Formula, Space group, Case, Functional, Remark, Result
intermetallic CoAl, Pm-3m, "O interstitial, under 1 bar each of H2O and H2, if no compound forms", r²SCAN+rVV10 on rescaled r²SCAN geometries, "not checked against measurements; run without spin, though r2SCAN would give the crystal moments", log10 of the oxygen solubility (atoms per host atom) at 100 °C -33.3; log10 of the oxygen solubility (atoms per host atom) at 400 °C -19.1; log10 of the oxygen solubility (atoms per host atom) at 800 °C -12.4
the reaction Ni(PF3)4(g) + 1/2 [AlI3]2(g) + 3/2 H2(g) → NiAl(s) + 4 PF3(g) + 3 HI(g), -, -, RPBE//rev-vdW-DF2, "this method missed its lab check, putting depositions too far uphill", "ZPE-uncorrected reaction energy (electronic energies only) 3.18 eV; thermodynamic driving force as ΔG of reaction at 200 °C, each gas at 1 bar -0.15 eV; thermodynamic driving force as ΔG of reaction at 300 °C, each gas at 1 bar -0.77 eV; thermodynamic driving force as ΔG of reaction at 400 °C, each gas at 1 bar -1.37 eV"
rutile-structured TiO2 with Ti-site co-substitution of 1 Sc and 1 Ta per 8-f.u. supercell, -, "lowest arrangement found, stress-free, space group Cm, the ideal rutile cell's axes a ≤ b", LDA, "the same calculation in r2SCAN+rVV10 missed its lab check; functionals give different space groups; the cell is polar, so this may be a frozen ferroelectric's response; undoped rutile TiO2 comes out much too soft", frequency of the soft mode polarized along a 49 1/cm; polar soft-mode frequency ωSM along b 49 1/cm; soft-mode frequency along the c axis 103 1/cm; proportion of the ionic dielectric response along a arising from the soft phonon 0.28; fraction of the b-axis ionic permittivity due to the soft mode 0.28; fraction of the c-axis ionic permittivity due to the soft mode 0.33
one Mo atom on a free-standing trigonal-prismatic (1H) MoSe2 monolayer missing one Se atom from its upper face, -, -, HSE06+rVV10 on r²SCAN+rVV10 geometries, "not checked against measurements; the top is a crossing of two electronic states; from below, a trap on the path costs more to leave; assumes that the spin changes freely", "activation energy for passing through the sheet from above, starting from the landing site 3.15 eV; ΔE‡ for upward passage through the sheet, relative to the landing site on the lower face 0.81 eV"
"substrate-free HfO2 film with a thickness of 2 cation layers, cut parallel to the (001) plane of the polar Pca21 crystal", -, "polar axis c, with 1 × (OH⁻ added on the positive face and H⁺ added on the negative face) per 26 Å² cell", one-shot HSE06 on r²SCAN+rVV10 orbitals and geometries, not checked against measurements; sensitive to the arrangement of H; the k-mesh can miss a band edge, ionisation energy of the positively polarised face 7.49 eV; ionisation energy at the polarisation's negative face 7.18 eV; electron affinity χ of the positively poled surface 2.32 eV; electron affinity (negative polarization face) 2.00 eV; calculated bandgap (counting any surface states) 5.18 eV
"Mn–Mo pair (neutral atoms, isolated)", -, "lowest electronic state found, head-on collision, by centre-of-mass energy", scalar-relativistic PBE0, not checked against measurements, minimum interatomic separation R_min in a collision at 1000 eV 0.593 Å; minimum interatomic separation R_min in a collision at 3000 eV 0.4118 Å
Ru(C6H6)(chd) adsorbed on Ru(0001) precovered with 3.8 NH per nm², -, "1.59 nm² cell, chd: 1,3-cyclohexadiene", rev-vdW-DF2, -, "d_min(C–Ru), adsorbate C to surface Ru 2.24 Å; d_max(Ru-C) within the adsorbate 2.33 Å; maximum C–C bond distance in the adsorbate 1.54 Å"
"gas-phase dissociative electron attachment e⁻ + Fe(C4H6) → Fe⁻ + 1,3-C4H6", -, ligand: butadiene, PBE0-D3(BJ)//ωB97X-D3(BJ), not checked against measurements, thermochemical threshold at 0 K 0.95 eV
gaseous SiCl2(OEt)⁺, -, "singlet, cation of: dichloro(ethoxo)silicon", ωB97X-D3(BJ), -, zero-point energy EZP 2.069 eV
"hydrogen-containing amorphous carbon (36 at.% H, cell formula C96H54)", -, "one NH3 molecule, at one cell's bottleneck, in a ring of 17 C atoms, centred 1.54 Å from the nearest atom of the undisturbed glass, closest contact H to H 1.67 Å", r²SCAN on r²SCAN+rVV10 geometries, "not checked against measurements; the glass is a bond-switching model; for the intact gas, which may also react with the glass", "permeation energy barrier ΔE_perm (top of the easiest pathway through the glass, with the free gas as zero) 2.08 eV; Ea for diffusion (highest transition state on the easiest route through the glass vs. the most stable site) 2.19 eV"
amorphous In-Ga-Zn-O (In:Ga:Zn = 10:1:1), -, "In atom (bonded to 6 O at 2.10 to 2.27 Å), defect-free, quenched sample 4", r2SCAN, "such values missed their lab check, which had only other elements; a learned potential made the glass", nuclear quadrupole interaction constant C_Q(¹¹⁵In) 140 MHz; asymmetry parameter of the nuclear quadrupole interaction 0.68
Ge4Se3S, P-1, "C interstitial, an ordered alloy, in the growth that favours it most, with chemical potentials relative to the elements of 0 eV for C", r²SCAN+rVV10 with HSE06 band edges, a lower state may be missing; not checked against measurements, formation energy at the VBM for charge state +4 3.51 eV; formation energy at the VBM for charge state +2 2.91 eV; formation energy at the VBM for charge state +1 3.10 eV; formation energy at the VBM for charge state 0 3.41 eV; formation energy at the VBM for charge state -1 3.79 eV; formation energy at the VBM for charge state -2 4.33 eV
gaseous Rh(MeCp)2, -, name: bis(methylcyclopentadienyl)rhodium, ωB97X-D3(BJ), -, zero-point energy EZP 6.076 eV
"hydroxylated rutile SnO2(110), with 4.7 terminal OH and 4.7 bridging OH per nm², after adsorbing 6.2 HF per nm²", -, 1.29 nm² cell, r²SCAN+rVV10, sensitive to the slab's thickness, "mean QTAIM (Bader) atomic charge of added F bonded to 1 Sn -0.76 e; d(F-Sn), mean for added F bonded to 1 Sn 1.967 Å"
zinc-blende GaAs, F-43m, "interstitial Ir, net spin 1 μB at charge 0 and 0 μB at charge -1", HSE06, "other motions may carry the capture; the carrier changes its orbital on the way; such barriers missed their lab check, and real ones can be far lower", "Marcus-theory energy barrier to hole capture, initial charge -1 0.70 eV"
Y-substituted polar orthorhombic Hf0.5Zr0.5O2 with Y on 6.25% of cation sites and 1.56% of the O sites vacant to compensate it, -, "stress-free, one quasi-random Hf15Zr15Y2O63 cell, uniform polarization reversal with oxygen crossing the cation planes, through Pbcm", r2SCAN, the same calculation in r2SCAN+rVV10 missed its lab check; real films switch at far lower fields, "intrinsic switching field from the maximum slope of the energy path, forward 17.8 MV/cm; Ec,int from the path's maximum slope, backward direction 17.0 MV/cm"